DFT results

At the HSE06 (partly with r2SCAN force constants) + T-matrix and Boltzmann transport level, C-site Na (Na(C)) in zinc-blende silicon carbide (q = +3, Na relaxed off-site, no electron–phonon scattering, defect density 1e20 cm⁻³) (remark: the same calculation in r2SCAN missed its lab check on dopants that give free carriers; from a small supercell, whose images affect the defect strongly; rough, as an atom is too loosely held to be harmonic) shows an avg. phonon-defect scattering rate (ΔM only, f = 2 THz) of 0.010 ns⁻¹, an avg. phonon-defect scattering rate (ΔM only, f = 3 THz) of 0.055 ns⁻¹, an avg. phonon-defect scattering rate (ΔM only, f = 4 THz) of 0.19 ns⁻¹, an avg. phonon-defect scattering rate (ΔM only, f = 6 THz) of 1.3 ns⁻¹, an avg. phonon-defect scattering rate (ΔM only, f = 8 THz) of 6.9 ns⁻¹ and an avg. phonon-defect scattering rate (ΔM only, f = 12 THz) of 6.3 ns⁻¹.
At the PBEsol (partly with r2SCAN force constants) + T-matrix and Boltzmann transport level, Ru on B's site in zinc-blende BP in F-43m (charge +1, no free-carrier scattering, 1e20 defects/cm³) (remark: the same calculation in r2SCAN missed its lab check on dopants that give free carriers; from a small supercell, whose images affect the defect strongly) shows an avg. phonon-defect scattering rate (ΔM only, f = 1.5 THz) of 0.39 ns⁻¹, an avg. phonon-defect scattering rate (ΔM only, f = 2 THz) of 1.5 ns⁻¹, an avg. phonon-defect scattering rate (ΔM only, f = 3 THz) of 14 ns⁻¹, an avg. phonon-defect scattering rate (ΔM only, f = 4 THz) of 160 ns⁻¹, an avg. phonon-defect scattering rate (ΔM only, f = 6 THz) of 120 ns⁻¹ and an avg. phonon-defect scattering rate (ΔM only, f = 8 THz) of 72 ns⁻¹.
According to r2SCAN + T-matrix and Boltzmann transport, In-site Al (Al(In)) in indium(III) arsenide (InAs) (charge q = 0, n_def = 1×10²⁰ cm⁻³) (remark: this method missed its lab check; the host's gap nearly or wholly closes in this functional) has an avg. phonon-defect scattering rate (ΔM only, f = 0.5 THz) of 0.035 ns⁻¹, an avg. phonon-defect scattering rate (ΔM only, f = 1 THz) of 0.74 ns⁻¹, an avg. phonon-defect scattering rate (ΔM only, f = 1.5 THz) of 7.6 ns⁻¹ and an avg. phonon-defect scattering rate (ΔM only, f = 2 THz) of 38 ns⁻¹.
According to HSE06 (partly with r2SCAN force constants) + T-matrix and Boltzmann transport, Co on In's site in bixbyite In2O3 in Ia-3 (S6-symmetric In site, neutral, 1e20 defects/cm³) (remark: the same calculation in r2SCAN missed its lab check) has an avg. phonon-defect scattering rate (ΔM only, f = 0.5 THz) of 0.0034 ns⁻¹, an avg. phonon-defect scattering rate (ΔM only, f = 1 THz) of 0.053 ns⁻¹, an avg. phonon-defect scattering rate (ΔM only, f = 1.5 THz) of 0.27 ns⁻¹, an avg. phonon-defect scattering rate (ΔM only, f = 2 THz) of 0.90 ns⁻¹, an avg. phonon-defect scattering rate (ΔM only, f = 3 THz) of 9.0 ns⁻¹ and an avg. phonon-defect scattering rate (ΔM only, f = 4 THz) of 21 ns⁻¹.
At the PBEsol (partly with r2SCAN force constants) + T-matrix and Boltzmann transport level, substitutional O (O(C)) in carbon (C) in Fd3̄m (charge state -2, free-carrier scattering neglected, defect concentration 1 × 10²⁰ cm⁻³) (remark: the same calculation in r2SCAN missed its lab check on dopants that give free carriers; from a small supercell, whose images affect the defect strongly) shows an avg. phonon-defect scattering rate (ΔM only, f = 4 THz) of 0.0051 ns⁻¹, an avg. phonon-defect scattering rate (ΔM only, f = 6 THz) of 0.028 ns⁻¹, an avg. phonon-defect scattering rate (ΔM only, f = 8 THz) of 0.097 ns⁻¹, an avg. phonon-defect scattering rate (ΔM only, f = 12 THz) of 0.71 ns⁻¹, an avg. phonon-defect scattering rate (ΔM only, f = 16 THz) of 4.5 ns⁻¹ and an avg. phonon-defect scattering rate (ΔM only, f = 24 THz) of 9.6 ns⁻¹.
According to PBEsol (partly with r2SCAN force constants) + T-matrix and Boltzmann transport, In-site Sb (Sb(In)) in indium(III) phosphide (InP) (charge q = 0, n_def = 1×10²⁰ cm⁻³) (remark: the same calculation in r2SCAN missed its lab check; from a small supercell, whose images affect the defect strongly; the force constants are rough) has an avg. phonon-defect scattering rate (ΔM only, f = 0.5 THz) of 0.00023 ns⁻¹, an avg. phonon-defect scattering rate (ΔM only, f = 1 THz) of 0.0059 ns⁻¹, an avg. phonon-defect scattering rate (ΔM only, f = 1.5 THz) of 0.098 ns⁻¹, an avg. phonon-defect scattering rate (ΔM only, f = 2 THz) of 0.43 ns⁻¹ and an avg. phonon-defect scattering rate (ΔM only, f = 3 THz) of 0.046 ns⁻¹.
According to HSE06 (partly with r2SCAN force constants) + T-matrix and Boltzmann transport, O-site C (C(O)) in corundum (aluminium oxide) (charge state -2, free-carrier scattering neglected, defect concentration 1 × 10²⁰ cm⁻³) (remark: the same calculation in r2SCAN missed its lab check on dopants that give free carriers; the change in the bonds probably reaches beyond the atoms calculated) has an avg. phonon-defect scattering rate (ΔM only, f = 2 THz) of 0.0015 ns⁻¹, an avg. phonon-defect scattering rate (ΔM only, f = 3 THz) of 0.0075 ns⁻¹, an avg. phonon-defect scattering rate (ΔM only, f = 4 THz) of 0.023 ns⁻¹, an avg. phonon-defect scattering rate (ΔM only, f = 6 THz) of 0.12 ns⁻¹, an avg. phonon-defect scattering rate (ΔM only, f = 8 THz) of 0.26 ns⁻¹ and an avg. phonon-defect scattering rate (ΔM only, f = 12 THz) of 5.7 ns⁻¹.
According to PBEsol (partly with r2SCAN force constants) + T-matrix and Boltzmann transport, Ga-site Co (Co(Ga)) in gallium(III) arsenide (GaAs) (defect conc. 1E20/cm3, q = -1, 3 unpaired e⁻, excl. free-carrier scattering) (remark: the same calculation in r2SCAN missed its lab check on dopants that give free carriers; leaves out scattering by the defect's spin or reorientation; the change in the bonds probably reaches beyond the atoms calculated) has an avg. phonon-defect scattering rate (ΔM only, f = 0.5 THz) of 0.00033 ns⁻¹, an avg. phonon-defect scattering rate (ΔM only, f = 1 THz) of 0.0067 ns⁻¹, an avg. phonon-defect scattering rate (ΔM only, f = 1.5 THz) of 0.062 ns⁻¹, an avg. phonon-defect scattering rate (ΔM only, f = 2 THz) of 0.51 ns⁻¹, an avg. phonon-defect scattering rate (ΔM only, f = 3 THz) of 1.4 ns⁻¹ and an avg. phonon-defect scattering rate (ΔM only, f = 4 THz) of 0.21 ns⁻¹.